Crystal, Case, Functional, Remark, Mean out-of-plane polar cation-anion offset in the bulk [Å]
ferroelectric orthorhombic (Pca2_1) Hf0.5Zr0.5O2(111) sandwiched between short-circuited Pt(111) electrodes, "6 cation planes thick, ordered alloy, fcc Pt strained to fit the film, abrupt single-domain model, polarization counted from cubic fluorite, with 1 O added for each outermost cation at its top interface, polarized toward the top interface", r2SCAN+rVV10, not checked against measurements, 0.17
a shorted capacitor of wurtzite Al0.67Sc0.33N (0001) between Ti-ended TiN(111) electrodes, "8 cation planes thick, ordered alloy with zigzag chains of the rarer cation, rock-salt TiN strained to fit the film, single domain, with Ga in place of all the outermost cations at its top interface, polarized toward the top interface", r2SCAN+rVV10, not checked against measurements, 0.50
polar Pca2_1 HfO2(001) slab between the N faces of two TiN(111) electrodes shorted together, "thickness: 8 cation planes, electrodes: TiN (B1) strained to the film, model: abrupt single-domain, P reference: cubic fluorite", r2SCAN+rVV10, not checked against measurements, 0.29
wurtzite ZnO(0001) slab between two MoSi2(110) contacts held at equal potential, "8 cation monolayers, tetragonal MoSi2 electrodes strained to fit the film, abrupt interfaces, monodomain film", r2SCAN+rVV10, not checked against measurements, 0.63